Calculated properties

## diamond cubic silicon (No. 227), Al at a substitutional site next to Se at a substitutional site (AlSi–SeSi), charge 0, spin 1/2, about C3v symmetry, nucleus: Si with 4 Si at 2.36 Å, 3.86 Å from the atom with the most spin, mean of 3 alike
DD-PBE0 on HSE06 geometries results
remark: probably depends on the cell's size
local spin population from Voronoi analysis: 0.008 electrons

## germanium-I, interstitial Zn ($\mathrm{Zn_{i}}$), at the measured lattice, charge +1, spin 1/2, about Td symmetry, nucleus: Ge with 4 Ge at 2.44 to 2.45 Å, 8.5 Å from the atom with the most spin, mean of 12 alike
r2SCAN on HSE06 geometries results
remark: probably depends on the cell's size
local spin population from Voronoi analysis: 0.003 electrons

## A-lanthanum oxide, O-site vacancy next to an O-site vacancy (VO–VO), charge +1, spin 1/2, on the O site with 6 La at a mean 2.73 Å and the O site with 4 La at a mean 2.39 Å, about Cs symmetry, nucleus: La with 6 O at 2.33 to 2.74 Å, 6.94 Å from the atom with the most spin
PBEsol on HSE06 geometries results
local spin population from Voronoi analysis: 0.064 electrons

## monoclinic HfO2 (P21/c), S on O's site next to Ti on Hf's site, charge -2, spin 1, on the O site with 3 Hf at a mean 2.08 Å, about C1 symmetry, nucleus: Hf with 6 O at 2.02 to 2.29 Å and 1 S at 2.51 Å, 3.46 Å from the atom with the most spin
DFT-HSE06 results
local spin population from Voronoi analysis: 0.009 electrons
local s-channel spin population (PAW-sphere projection): 0.001 electrons
d contribution to the site's PAW-sphere spin magnetisation: 0.006 electrons